First-principles data

- KB3O5 (potassium triborate) in C2, #5: r2SCAN+rVV10 total magnetic moment per atom 0.00 μB per atom
- KSn2Cl5 in I4/mcm, #140: r2SCAN+rVV10 total magnetic moment per atom 0.00 μB per atom
- NaIrHgH6 in F-43m: r2SCAN meta-GGA total magnetic moment per atom 0.00 μB per atom
- BaSc2Te4 in Pnma: r2SCAN+rVV10 total magnetic moment per atom 0.00 μB per atom
- Ti4O5 in I4/m, #87: r2SCAN meta-GGA total magnetic moment per atom 0.00 μB per atom
- Ag2BaSnTe4 in I222, #23: r2SCAN+rVV10 total magnetic moment per atom 0.00 μB per atom
- LiGeSbTe3 in Cm, #8: r2SCAN+rVV10 total magnetic moment per atom 0.00 μB per atom
- Ba2Pb in Pnma, #62: HSE06 hybrid DFT total magnetic moment per atom 0.00 μB per atom
- Li3MnOF3 in P4/nmm, #129: r2SCAN meta-GGA total magnetic moment per atom 0.00 μB per atom
- RbNbBr2Cl4 in P-1, #2: DFT (PBEsol) total magnetic moment per atom 0.00 μB per atom
- Ge2Se3Cl2 in Imm2: r2SCAN+D4 total magnetic moment per atom 0.00 μB per atom
- YSb2O4I in P4/mmm: r2SCAN meta-GGA total magnetic moment per atom 0.00 μB per atom
- Rb2BiS2F in P-3m1, #164: r2SCAN+rVV10 total magnetic moment per atom 0.00 μB per atom
- Pd2TeI2 in P-6m2, #187: DFT (PBE) total magnetic moment per atom 0.00 μB per atom
- CaPtZn2Ge in I4mm, #107: r2SCAN meta-GGA total magnetic moment per atom 0.00 μB per atom
- Ca2LaP2 in P-3m1, #164: r2SCAN+rVV10 total magnetic moment per atom 0.00 μB per atom